Task: estimate the r2SCAN result for Ti2Sb2O [No. 139].
Answer: magnetic moment 0.00 μB/atom

Task: estimate the r2SCAN+rVV10 result for Ba7Hf8S23 [No. 7].
Answer: magnetic moment 0.00 μB/atom

Task: estimate the r2SCAN+rVV10 result for SrBi2Se4 [Imma].
Answer: magnetic moment 0.00 μB/atom

Q: What does HSE06 give for Rb3GdSc2O6 [No. 122] (remark: the magnetic order is undecided)?
A: The magnetic moment is 0.58 μB/atom.

Task: estimate the r2SCAN+rVV10 result for AlNbSe2I5 [C2/m].
Answer: magnetic moment 0.00 μB/atom

Q: What does r2SCAN give for NaLaSb2O7 [No. 74]?
A: The magnetic moment is 0.00 μB/atom.

Task: estimate the r2SCAN+rVV10 result for RbBa2BiO [P4/mmm].
Answer: magnetic moment 0.00 μB/atom

Task: estimate the r2SCAN+U result for SrCa15LaCu31O64 [No. 1].
Answer: magnetic moment 0.00 μB/atom

Q: What does r2SCAN+rVV10 give for Ca2CdO3 [No. 71]?
A: The magnetic moment is 0.00 μB/atom.

Task: estimate the r2SCAN+D4 result for P2S7 [No. 2].
Answer: magnetic moment 0.00 μB/atom

Task: estimate the r2SCAN+rVV10 result for HgTa2S4 [R32] (remark: the magnetic order is undecided).
Answer: magnetic moment 0.05 μB/atom

Task: estimate the r2SCAN+rVV10 result for Li2CdSnTe4 [No. 31].
Answer: magnetic moment 0.00 μB/atom